Calculated properties

Calculations on CeRb2I6 (#164) with r2SCAN+rVV10 yield a ρ of 4.49 g/cm^3, a decomposition energy (negative if stable) of 46 meV atom⁻¹ and an E_coh per atom of 3.13 eV/atom.
With PBE, we obtain for IrLaGe (#198) a ρ of 9.59 g/cm^3, a decomposition energy (negative if stable) of 8 meV atom⁻¹, an E_coh per atom of 5.92 eV/atom and a density of states at the Fermi energy of 0.30 per eV per atom.
Calculations on LuB3O6 (#5) with r2SCAN yield a ρ of 4.25 g/cm^3 and an E_coh per atom of 6.90 eV/atom.
Calculations on AgPaSe3 (R3c) with r2SCAN+rVV10 yield a ρ of 7.23 g/cm^3 and an E_coh per atom of 4.63 eV/atom.
With r2SCAN, we obtain for CrV2O6 (Pc) a ρ of 4.67 g/cm^3, a decomposition energy (negative if stable) of 23 meV atom⁻¹ and an E_coh per atom of 5.84 eV/atom.
With r2SCAN+U+rVV10, we obtain for VInCl3 (#194) a ρ of 3.71 g/cm^3 and a decomposition energy (negative if stable) of 15 meV atom⁻¹.
Calculations on ReNbTaB (#38) with PBE yield a ρ of 14.01 g/cm^3, a decomposition energy (negative if stable) of 45 meV atom⁻¹, an E_coh per atom of 7.87 eV/atom and a density of states at the Fermi energy of 0.27 per eV per atom.
With r2SCAN+rVV10, we obtain for KB5O7(OH)2·H2O (P21/c) a ρ of 2.20 g/cm^3, a decomposition energy (negative if stable) of -6 meV atom⁻¹ and an E_coh per atom of 5.69 eV/atom.
Calculations on CoCsI3 (#221) with r2SCAN+U yield a ρ of 5.07 g/cm^3 and a decomposition energy (negative if stable) of 100 meV atom⁻¹.
Calculations on GaScO3 (#148) with PBE yield a ρ of 4.93 g/cm^3, a decomposition energy (negative if stable) of 58 meV atom⁻¹ and an E_coh per atom of 5.85 eV/atom.
Calculations on CuPbO2 (#74) with r2SCAN+rVV10 yield a ρ of 9.02 g/cm^3, a decomposition energy (negative if stable) of 18 meV atom⁻¹ and an E_coh per atom of 4.25 eV/atom.
Calculations on MnCl2 (#58) with r2SCAN+U+rVV10 yield a ρ of 3.16 g/cm^3 and a decomposition energy (negative if stable) of 7 meV atom⁻¹. In the lab, MnCl2 (scacchite, R-3m) shows a density of 2.98 g/cm³ (specific gravity).